Calculated properties

Formula	Symmetry	Method	Result
YScSe3	R3	HSE06	calculated minimum vertical gap between the valence and conduction bands 2.36 eV; calculated energy gap including spin-orbit interaction 2.05 eV; calculated SOC-corrected minimum direct gap 2.22 eV
trigonal Cs3SrGe2Cl9	P-3m1	HSE06	calculated minimum vertical gap between the valence and conduction bands 3.28 eV; calculated energy gap including spin-orbit interaction 3.22 eV